rhodium germanide (Rh5Ge3) (Cmmm), same cell size and shape as Rh5Sn3 by r2SCAN meta-GGA → DOS near E_F (about ±0.2 eV) 0.480 states/eV per atom
Ge2STe3 (Cm), ε_biax = -0.8% in the (001) plane by rVV10 → DOS near E_F (about ±0.2 eV) 0.433 states/eV per atom, strain energy per atom 0.712 meV atom⁻¹, average in-plane stress (tensile positive) -0.449 GPa
MnFeB2 (Amm2), +4.5% biaxial strain in the (001) plane by HSE06 hybrid DFT → DOS near E_F (about ±0.2 eV) 0.269 states/eV per atom, spin polarisation in the vicinity of the Fermi level -10.42 %, largest single-site spin moment (m_max) 3.270 μ_B, strain energy per atom 43.92 meV atom⁻¹, average in-plane stress (tensile positive) 16.28 GPa
La3YBi4 intermetallic (Cmmm), +6.75% shear deformation between [100] and [001] by vdW-DF-cx → DOS near E_F (about ±0.2 eV) 0.148 states/eV per atom, strain energy per atom 31.26 meV atom⁻¹, shear stress component 4.334 GPa
GeTaSi2C3Sn (Cm) by r²SCAN-L → DOS near E_F (about ±0.2 eV) 0.366 states/eV per atom
calcium palladium platinum germanide (CaPdPtGe2) (I-4m2) by BLYP → DOS near E_F (about ±0.2 eV) 0.534 states/eV per atom
SrMgCu2Zn2 intermetallic (P-3m1) by r²SCAN-L → DOS near E_F (about ±0.2 eV) 0.447 states/eV per atom
Mg3Y2La intermetallic (P4/mmm) by r2SCAN meta-GGA → DOS near E_F (about ±0.2 eV) 1.192 states/eV per atom, Hill-averaged shear modulus G_H 18.98 GPa, E_Hill 48.93 GPa, c11 47.86 GPa, c12 33.82 GPa, c13 34.41 GPa